tetragonal WSrO4
functional: HSEsol
computed band gap: 6.15 eV

rhombohedral Hf8Na2C7O2 (space group R-3m)
functional: r2SCAN+rVV10
V/N: 13.3 Å3/atom

trigonal VSbI2 (space group P-3m1)
functional: r2SCAN+rVV10
modulus of rigidity (G): 12 GPa
elastic modulus: 30 GPa

orthorhombic HfGeSi(010) (space group Cmcm)
functional: r2SCAN
specific surface energy: 1.26 J/m2